Calculated properties

According to GW (G0W0@PBE), rubidium hexafluoroarsenate (space group R-3) has a calculated band gap of 10.13 eV.

According to RPBE, ordered Sc0.5In0.5N (space group R-3m) has a lowest optical phonon at the zone centre (negative if imaginary) of 118.9 cm⁻¹.

According to SevenNet-0 (machine-learned potential), GaScYN3 (space group Imm2) has a bulk modulus of 188 GPa.

At the PET-OMat-S (machine-learned potential) level, zinc sulfide (space group P3m1) (+0.8% uniaxial deformation along [1-100]) shows an energy relative to the unstrained cell of 0.404 meV/atom and a uniaxial stress, positive in tension of 0.777 GPa.